First-principles data

When a C atom (in a molecule with no bond to the surface; bonded to 3 H and C; one of 6 alike) of intact adsorbed SiH2(NHtBu)2 on SiO2 (amorphous, 4.1 surface OH per nm²) (adsorbate coverage of 0.69 per nm²) is calculated with HSE06 ΔSCF on r2SCAN+rVV10 geometries (remark: not checked against measurements; one small patch, and a learned potential made the glass; the surface is metastable, as it has a lower form), the core-level C 1s binding-energy shift (relative to C bonded to 3 H and C in gaseous SiH2(NHtBu)2) is -0.28 eV.